Computed values

With r2SCAN, we obtain for YScZn2 (Fm-3m, cubic) a mean Bader effective charge QB of Y of 1.49 e, a mean Bader effective charge QB of Sc of 1.43 e and a mean Bader effective charge QB of Zn of -1.46 e.
Calculations on K2NbBr2Cl4 (C2/m, monoclinic) with HSE06 yield a calculated direct gap Eg^dir of 1.32 eV.